According to ωB97M-V without VV10//ωB97X-D3(BJ), gaseous WCl5(NCMe) (name: (acetonitrile)pentachlorotungsten) (remark: not checked against measurements) has a static isotropic electronic polarizability α_iso of 23.1 Å³.
At the ωB97M-V without VV10//ωB97X-D3(BJ) level, gaseous SOF (name: fluorooxosulfur) (remark: not checked against measurements) shows a static isotropic electronic polarizability α_iso of 3.71 Å³.
At the ωB97M-V without VV10//ωB97X-D3(BJ) level, gaseous Ni(EtCp)H (name: (ethylcyclopentadienyl)hydridonickel) (remark: not checked against measurements) shows a static isotropic electronic polarizability α_iso of 15.6 Å³.
According to ωB97M-V without VV10//ωB97X-D3(BJ), gaseous Ta(NMe2)4 (name: tetrakis(dimethylamido)tantalum) (remark: not checked against measurements) has a static isotropic electronic polarizability α_iso of 28.0 Å³.
According to ωB97M-V without VV10//ωB97X-D3(BJ), gaseous SO(OH) (name: hydroxooxosulfur) (remark: not checked against measurements) has a static isotropic electronic polarizability α_iso of 4.36 Å³.
At the ωB97M-V without VV10//ωB97X-D3(BJ) level, gaseous SiBr2I2 (name: dibromodiiodosilane) (remark: not checked against measurements) shows a static isotropic electronic polarizability α_iso of 20.2 Å³.
According to ωB97M-V without VV10//ωB97X-D3(BJ), gaseous InH3(OMe2) (name: (dimethyl ether)trihydridoindium) (remark: not checked against measurements) has a static isotropic electronic polarizability α_iso of 11.0 Å³.
At the ωB97M-V without VV10//ωB97X-D3(BJ) level, gaseous SbF2Br (name: bromodifluoroantimony) (remark: not checked against measurements) shows a static isotropic electronic polarizability α_iso of 8.98 Å³.
According to ωB97M-V without VV10//ωB97X-D3(BJ), gaseous InMe(iBu) (name: isobutyl(methyl)indium) (remark: not checked against measurements) has a static isotropic electronic polarizability α_iso of 17.1 Å³.
According to ωB97M-V without VV10//ωB97X-D3(BJ), gaseous TaH4 (name: tantalum tetrahydride) (remark: not checked against measurements) has a static isotropic electronic polarizability α_iso of 7.52 Å³.
At the ωB97M-V without VV10//ωB97X-D3(BJ) level, gaseous SnF4(PMe3) (name: tetrafluoro(trimethylphosphine)tin) (remark: not checked against measurements) shows a static isotropic electronic polarizability α_iso of 14.6 Å³.
According to ωB97M-V without VV10//ωB97X-D3(BJ), gaseous LaCl2Br (name: bromodichlorolanthanum) (remark: not checked against measurements) has a static isotropic electronic polarizability α_iso of 14.1 Å³.
According to ωB97M-V without VV10//ωB97X-D3(BJ), gaseous Mn(MeCp)(CO)2 (name: dicarbonyl(methylcyclopentadienyl)manganese) (remark: not checked against measurements; a ground state's spin is unsure) has a static isotropic electronic polarizability α_iso of 19.0 Å³.
At the ωB97M-V without VV10//ωB97X-D3(BJ) level, gaseous Te(CF3)Cl (name: chloro(trifluoromethyl)tellurium) (remark: not checked against measurements) shows a static isotropic electronic polarizability α_iso of 10.3 Å³.
According to ωB97M-V without VV10//ωB97X-D3(BJ), gaseous Pb(OH) (name: hydroxolead) (remark: not checked against measurements) has a static isotropic electronic polarizability α_iso of 8.42 Å³.
At the ωB97M-V without VV10//ωB97X-D3(BJ) level, gaseous GeO2 (name: germanium dioxide) (remark: not checked against measurements) shows a static isotropic electronic polarizability α_iso of 4.85 Å³.
According to ωB97M-V without VV10//ωB97X-D3(BJ), gaseous Ta(NEtMe)3 (name: tris(ethylmethylamido)tantalum) (remark: not checked against measurements) has a static isotropic electronic polarizability α_iso of 30.1 Å³.
At the ωB97M-V without VV10//ωB97X-D3(BJ) level, gaseous Ta(OH)3 (name: trihydroxotantalum) (remark: not checked against measurements) shows a static isotropic electronic polarizability α_iso of 10.4 Å³.
According to ωB97M-V without VV10//ωB97X-D3(BJ), gaseous OiPr (name: isopropoxyl radical) (remark: not checked against measurements) has a static isotropic electronic polarizability α_iso of 6.69 Å³.
According to ωB97M-V without VV10//ωB97X-D3(BJ), gaseous InMe2(NHMe) (name: dimethyl(methylamido)indium) (remark: not checked against measurements) has a static isotropic electronic polarizability α_iso of 12.9 Å³.
According to ωB97M-V without VV10//ωB97X-D3(BJ), gaseous MoFCl5 (name: pentachlorofluoromolybdenum) (remark: not checked against measurements) has a static isotropic electronic polarizability α_iso of 19.9 Å³.
According to ωB97M-V without VV10//ωB97X-D3(BJ), gaseous Mo(MeCp)(CO)2(NO) (name: dicarbonyl(methylcyclopentadienyl)(nitrosyl)molybdenum) (remark: not checked against measurements) has a static isotropic electronic polarizability α_iso of 22.3 Å³.
According to ωB97M-V without VV10//ωB97X-D3(BJ), gaseous SnF4(NMe3) (name: tetrafluoro(trimethylamine)tin) (remark: not checked against measurements) has a static isotropic electronic polarizability α_iso of 11.9 Å³.
At the ωB97M-V without VV10//ωB97X-D3(BJ) level, gaseous RuO2Br2 (name: dibromodioxoruthenium) (remark: not checked against measurements) shows a static isotropic electronic polarizability α_iso of 12.9 Å³.